Simulation summary

r2SCAN+rVV10 gives the band of the symmetric Ru-C stretch of CH bonded to two C and Ru (one mode per cell) at the reacting site before the step O-Ru(C5H5)* + H2O → O-Ru(OH)* + CpH (earlier: RuCp2 binds at O-H and loses Cp as CpH) on α-cristobalite SiO₂(101) with a single-silanol density of 4.9 nm⁻² (1.6 nm² cell) (remark: such values missed their lab check in r2SCAN+rVV10; less sure, as it couples to atoms that were held) a harmonic wavenumber of 433 cm-1 and a harmonic wavenumber with D in place of H of 408 cm-1. HSE06 on r2SCAN geometries predicts that an O atom (bonded to 2 Ga and 1 Zn; 3.09 Å from the defect) at an O vacancy (charge 0; the missing O was bonded to 2 Ga and 1 Zn; nearest metals Ga at 1.5 Å, Ga at 1.6 Å, Zn at 1.9 Å, Ga at 3.5 Å and Zn at 3.5 Å) in a-InGaZnO (In:Ga:Zn = 1:3:2) (remark: such values missed their lab check; a learned potential made the glass) has a quadrupole coupling C_Q of ¹⁷O of 4.84 MHz. ωB97X-D3(BJ) gives the gas-phase ligand exchange Ni(dmap)2 + Si2H6 → NiH(dmap) + CH3N(CH3)CH2CH(CH3)OSiH2SiH3 (dmap: 1-dimethylamino-2-propoxide) a transition-state entropy at 298 K and 1 bar (relative to the separated reactants, triplet path, step 1 of 2) of -155.6 J/(mol K) and a zero-point contribution to the transition-state enthalpy (relative to the separated reactants, triplet path, step 1 of 2) of 4.2 kJ/mol. r2SCAN+rVV10 predicts that interstitial P in BiSbTe3 [P2/m] (an ordered alloy) has a distance from the P atom to its nearest neighbour, Te (charge +3) of 2.55 Å and a distance from the P atom to its nearest neighbour, Te (charge -1) of 2.48 Å. hybrid DFT (HSE06) gives F on O's site in amorphous In-Zn oxide (In:Zn = 1:2) (at an O site originally bonded to In at 2.11 Å, In at 2.13 Å, In at 2.26 Å, In at 2.32 Å) (remark: a learned potential made the glass; not checked against measurements; one site in one model; may include the glass's own relaxation; includes a lasting rearrangement of the glass) a Fermi level, counted upwards from the conduction band minimum, at which the ion takes two electrons and parts into a neutral O vacancy and a distant ion (charge +1) of 0.47 eV. a collision-limit estimate on ωB97M(2)//PBE0-D3(BJ) predicts that the gas-phase reaction Rh(C5Me5)(chd) → Rh(chd) + C5Me5 (chd: 1,3-cyclohexadiene) (remark: not checked against measurements; far from the other functionals; a structure keeps a stray imaginary mode) has a log10 of an upper bound on the high-pressure rate constant in s⁻¹ (200 °C) of -32.7, a log10 of an upper bound on the high-pressure rate constant in s⁻¹ (300 °C) of -23.4 and a log10 of an upper bound on the high-pressure rate constant in s⁻¹ (400 °C) of -16.8. DFT (r2SCAN) gives an O atom (bonded to 2 Ga and 1 Zn; 3.85 Å from the defect) at an O vacancy (charge +2; the missing O was bonded to 2 Ga and 1 Zn; nearest metals Ga at 1.9 Å, Ga at 2.2 Å, Zn at 2.5 Å, Ga at 3.4 Å and Ga at 3.5 Å) in amorphous ternary oxide containing gallium and zinc in a mole ratio of 2 to 1 (remark: such values missed their lab check; a learned potential made the glass) a quadrupole coupling C_Q of ¹⁷O of 5.18 MHz and a field-gradient asymmetry η of 0.70. PBEsol (partly with r2SCAN force constants) + T-matrix predicts that a sodium-for-tin substitution in rutile stannic oxide [P4₂/mnm] (charge -3) (remark: not checked against measurements; the defect's scattering is probably a little low; a charged defect's resonance can depend on the cell's size; the change in the bonds probably reaches beyond the atoms calculated) has a lowest resonant phonon-scattering frequency (sharp or broad, from the scattering phase shifts) of 2.7 THz. DFT (r2SCAN) predicts that Cd-site-doped CdTe (F-43m) with 4.5×10²⁰ Na atoms per cm³ (3.12% of that sublattice) (periodic array of neutral dopants, at the undoped r2SCAN+rVV10 lattice) (remark: not checked against measurements) has a change from spin-orbit coupling in the Fermi level's depth in the band (undoped host with as many holes in rigid bands) of 0.107 eV. harmonic transition-state theory on optB88-vdW//rev-vdW-DF2 gives the reaction Ni(CH3CH(CH2)CH3)(tmeda)Cl* + H* → Ni(tmeda)Cl* + CH3CH(CH3)CH3* on Al-terminated NiAl(100) (tmeda: tetramethylethylenediamine) (remark: the same calculation in rev-vdW-DF2 missed its lab check on barriers; a lower path, on which other bonds change too, may exist; the barrier may be far too high, as the path may not begin at the reactant's lowest pose; only an estimate, as no saddle converged) a log10 of the forward rate constant in s⁻¹ (200 °C, per site at unit coverages) of -4.3, a log10 of the forward rate constant in s⁻¹ (300 °C, per site at unit coverages) of -1.2, a log10 of the forward rate constant in s⁻¹ (400 °C, per site at unit coverages) of 1.0 and a log10 of the backward rate constant in s⁻¹ (300 °C, per site at unit coverages) of -23.6. ωB97X-D3(BJ) gives the activated complex in the gas-phase protolytic reaction between NbCl₅ and CH₃CH₂OH that yields Nb(CH₃CH₂O)Cl₄ and HCl (singlet path) a magnitude of the imaginary frequency of 793 cm-1 and a total Hirshfeld charge on the first reactant's atoms of -0.04 e. r2SCAN+rVV10 predicts that an anatase TiO₂/SiO₂ (100) superlattice (2 and 2 cation planes in turn, stress-free, space group P2/m, the ideal anatase cell's axes) (remark: not checked against measurements) has a lattice constant a of 3.543 Å, a lattice constant b of 3.612 Å, a lattice constant c of 9.843 Å, a volume per formula unit of 31.46 Å³ and a largest deviation of a cell angle from 90° of 2.4 degrees. hybrid DFT (HSE06) gives a silicon-for-arsenic substitution complexed with a silicon-for-arsenic substitution in gallium(III) arsenide (charge -1, spin 1/2, about C2v symmetry, nucleus: Ga with 1 Si at 2.38 Å and 3 As at 2.46 to 2.48 Å, 2.38 Å from the atom with the most spin, mean of 4 alike) (remark: probably depends on the cell's size; the isotropic part lacks core polarization) an isotropic ⁶⁹Ga hyperfine coupling a of -28.8 MHz and an axial ⁶⁹Ga hyperfine coupling b (A∥ = a + 2b) of -0.56 MHz. PW6B95-D3(BJ)//ωB97X-D3(BJ) gives the gas-phase formation of Ti(CH₃S)Br₃ and HBr from TiBr₄ and CH₃SH by protonolysis (remark: the same calculation in ωB97M-V missed its lab check on transition metals' reaction enthalpies) a reaction enthalpy at 298 K of 42.4 kJ/mol. DFT (r2SCAN) predicts that the 12 Zn atoms in amorphous ternary oxide containing indium and zinc in a mole ratio of 5 to 1 (defect-free, quenched sample 5) (remark: such values missed their lab check; a learned potential made the glass) has a mean size of the quadrupole coupling C_Q of ⁶⁷Zn (over all) of 19.4 MHz, a mean size of the quadrupole coupling C_Q of ⁶⁷Zn (over the 9 bonded to 4 O) of 20.9 MHz and a mean size of the quadrupole coupling C_Q of ⁶⁷Zn (over the 3 bonded to 5 O) of 15.1 MHz. optB88-vdW//rev-vdW-DF2 predicts that the reaction HCl* → Cl* + H* on Si-terminated NiSi2(111) precovered with 15.6 Ni per nm² (1.15 nm² cell) (remark: the same calculation in rev-vdW-DF2 missed its lab check on clean surfaces' barriers; it binds differently on the clean surface) has an energy of the transition state less that on the clean surface, both relative to the gas of -0.35 eV. r2SCAN+rVV10 gives the reaction SiH2Cl2(g) → SiH2Cl* + Cl* (dissociative adsorption; SiH2Cl goes to the N atom and Cl to the Al atom) at two bonded surface atoms (bare Al and bare N) on AlN(101̄0) (clean surface) (1.23 nm² cell) (remark: the path is probably at a poor site) a change in the cell's outward dipole (with the products adsorbed, from the surface before the step) of -0.25 e Å. hybrid DFT (HSE06) predicts that Al on Ge's site next to Ga on Ge's site in rutile GeO2 [P42/mnm] (charge -1, spin 1/2, about Cs symmetry, nucleus: O with 2 Ge at 1.86 to 1.87 Å and 1 Al at 1.88 Å, 2.67 Å from the atom with the most spin, mean of 2 alike) has a net p spin on the atom (in its PAW sphere) of 0.020 electrons. r2SCAN ΔSCF predicts that B on Be's site in wurtzite BeO [P63mc] (charge -1, atom: Be with 4 O at 1.64 to 1.94 Å, 1 B at 1.84 Å and 1 Be at 2.10 Å, 1.8 Å from the defect) (remark: such values missed their lab check, which had only other elements; functionals differ on Be's initial-state shifts) has an initial-state part of the Be 1s shift (relative to the perfect crystal) of -0.89 eV and a final-state (screening) part of the Be 1s shift (relative to the perfect crystal) of -0.50 eV. PBEsol ΔSCF on r2SCAN+rVV10 geometries gives a Cl atom (bonded to Hf) of intact adsorbed HfCl4 on clean (11̄02)-oriented α-Al₂O₃ surface (coverage 0.82 per nm²) (remark: not checked against measurements) a core-level Cl 2p3/2 binding-energy shift (relative to Cl bonded to Hf in gaseous HfCl4) of -2.62 eV. HISS predicts that a vacant sulfur site in zinc blende ZnS (net spin 0 μB at charge 0 and 1 μB at charge -1) has a mass-weighted displacement ΔQ between the charge states (0/-1) of 5.96 amu^½ Å and a largest displacement of an atom between the charge states (0/-1) of 0.32 Å. harmonic transition-state theory on optB88-vdW//rev-vdW-DF2 gives the reaction Si₂H₆* → SiH₃SiH₂* + H* on Ru/Si-terminated CsCl-type RuSi(110) with 2.1 trimethylenemethane (tmm) per nm² preadsorbed (0.97 nm² cell, tmm: trimethylenemethane) (remark: the same calculation in rev-vdW-DF2 missed its lab check on clean surfaces' barriers) a log10 of the reaction probability per collision from the gas (300 °C, if the layer doesn't block it) of 0.0. r2SCAN on PBEsol geometries predicts that bismuth replacing platinum at the 60-degree (1/2)⟨110⟩ dislocation in platinum [Fm3̄m] (Burgers vector 1/2⟨110⟩, line along ⟨110⟩, glide plane (111), one defect per 8.3 Å of line) (remark: this method missed its lab check in other metals) has a binding energy to the dislocation (positive if they attract) of 1.10 eV. r2SCAN+rVV10 gives the reaction Zn-O + NH3 → Zn-NH2 + H-O of one molecule with one Zn-O bond in amorphous phase of Zn₂SiO₄ (at one 1.98 Å bond picked as typical, with the attacked Zn bonded to 4 O, and the leaving O to 1 Si and 2 Zn at angles of 100° and 121° to the bond, before the molecule comes) (remark: a learned potential made the glass) a Bader charge of the attacked Zn of 1.33 e and a Bader charge of the leaving O of -1.49 e.